Calculated properties

Se5Ta2 (Cmmm, No. 65) was studied in WC, where its mean density of states in a window of roughly ±0.2 eV centred on E_F equals 0.595 states/eV per atom. Within PBEsol, WReO6 (P4/mmm) (-1.5% biaxial strain in the (110) plane) is found to have a mean density of states in a window of roughly ±0.2 eV centred on E_F of 0.163 states/eV per atom.